{"formula": "a-Al₂HfO₅", "case": "substitutional Cu on the Hf site (CuHf), averaged over sites", "xc": "HSE06", "remark": "this method failed its lab check; a learned potential made the glass", "effective correlation energy U (charge -2) [eV]": 2.26}